Calculated properties

According to DFT (r2SCAN), a freestanding (001) thin film (t = 0.59 nm) of TaAs (space group I41md, tetragonal) (asymmetric slab of 4 atomic layers, ordered N adlayer (8.4 atoms/nm²) on the Ta-terminated top surface) (remark: this method missed its lab check on elements' work functions) has a work function (mean of the top and bottom faces) of 5.97 eV.
At the r2SCAN+rVV10 level, F-covered Ir(100) at a coverage of 10.2 F atoms/nm², starting from the clean surface (1.18 nm² supercell) (remark: this method missed its lab check on level shifts) shows a work function of 6.73 eV and a change in work function from the unmodified surface of 1.00 eV.
At the RPBE on rescaled r2SCAN geometries level, a freestanding (110) thin film (t = 1.88 nm) of PtAl2 (space group Fm-3m, cubic) (thickness of 9 atomic planes) (remark: this method missed its lab check on elements' work functions) shows a work function of 4.40 eV.
At the rev-vdW-DF2//r2SCAN+rVV10 level, H-covered Co(0001) at a coverage of 28.5 H atoms/nm², starting from the clean surface (0.63 nm² supercell) (remark: a lower structure may exist; its electronic state is in doubt; r2SCAN+rVV10 missed its lab check on level shifts) shows a work function of 5.10 eV and a change in work function from the unmodified surface of -0.13 eV.
According to DFT (r2SCAN), a free-standing [110] nanowire (d = 0.43 nm) of Mo3Si (space group Pm-3n, cubic) (modeled as a periodic Mo5Si2 cell of 7 atoms) (remark: this method missed its lab check on elements' work functions; magnetic here, unlike the bulk, perhaps spuriously; counted from a Fermi level inside its gap) has a work function of 3.68 eV.
At the RPBE on rescaled r2SCAN geometries level, a freestanding (0001) thin film (t = 3.02 nm) of MoP (space group P-6m2, hexagonal) (19 atomic layers thick, Mo-terminated top and bottom, top side covered with 5.5 ordered H adatoms per nm²) (remark: this method missed its lab check on elements' work functions) shows a work function (mean of the top and bottom faces) of 3.98 eV.
According to rev-vdW-DF2, N,N'-dimethylacetamidinate on CoSi2(110) with mixed Co–Si termination (1.62 nm² cell, Me-amd: N,N'-dimethylacetamidinate) (remark: a forced packing, past saturation) has a work function (4.3 per nm²) of 2.08 eV, a mean Bader charge per adsorbate (4.3 per nm²) of -0.80 e, a work function (4.9 per nm²) of 1.88 eV and a mean Bader charge per adsorbate (4.9 per nm²) of -0.78 e.
According to rev-vdW-DF2//r2SCAN+rVV10, bare ZrN(100) following fluorine adsorption, 19.1 × 10¹⁴ cm⁻² F added (0.84 nm² supercell) (remark: a rebuilt layer, which a real surface needn't reach; the slab may be too thin) has a work function of 6.75 eV and a change in work function from the unmodified surface of 4.03 eV.
At the DFT (r2SCAN) level, a freestanding (100) thin film (t = 1.42 nm) of Mo3Al (space group Pm-3n, cubic) (11 atomic layers thick, with two Al/Mo-terminated surfaces) (remark: this method missed its lab check on elements' work functions) shows a work function of 4.66 eV.
At the RPBE//r2SCAN+rVV10 level, F-covered Au(100) at a coverage of 23.8 F atoms/nm², starting from the clean surface (1.34 nm² supercell) (remark: a rebuilt layer, which a real surface needn't reach; r2SCAN+rVV10 missed its lab check on level shifts) shows a work function of 7.34 eV and a change in work function from the unmodified surface of 2.49 eV.
According to RPBE//r2SCAN+rVV10, I-covered Ru(0001) at a coverage of 4.0 I atoms/nm², starting from the clean surface (0.76 nm² supercell) (remark: r2SCAN+rVV10 missed its lab check on level shifts) has a work function of 4.05 eV and a change in work function from the unmodified surface of -0.75 eV.
According to r2SCAN+rVV10, initially bare NbN(100), after replacing 2.6 N per nm² by 3 Cl each (0.78 nm² cell) has a work function of 5.95 eV and a change in work function from the unmodified surface of 2.77 eV.
At the PBEsol on rescaled r2SCAN geometries level, a freestanding (111) thin film (t = 0.87 nm) of TiSi2 (space group Fddd, orthorhombic) (a<b<c axis convention, 14 atomic layers, both sides ending in Si with the cut 0.28 Å above the next Si layer, ordered layer of adsorbed Cl (4.4 atoms/nm²) on the top surface) (remark: this method missed its lab check on elements' work functions) shows a work function (mean of the top and bottom faces) of 4.88 eV.
At the r2SCAN+rVV10 level, initially bare Ag(111), after adsorbing 3.5 H per nm² (0.86 nm² cell) (remark: this method missed its lab check on level shifts) shows a work function of 4.58 eV and a change in work function from the unmodified surface of 0.08 eV.
At the RPBE on rescaled r2SCAN geometries level, a free-standing [100] nanowire (d = 1.15 nm) of OsSi (space group Pm-3m, cubic) (modeled as a periodic Os12Si12 cell of 24 atoms) (remark: this method missed its lab check on elements' work functions; run without spin, though it may be magnetic) shows a work function of 4.70 eV.
At the DFT (r2SCAN) level, a freestanding (111) thin film (t = 1.04 nm) of AuAl2 (space group Fm-3m, cubic) (slab of 9 atomic layers cleaved to leave Al 0.87 Å above the underlying Au plane on each face) (remark: this method missed its lab check on elements' work functions) shows a work function of 4.21 eV.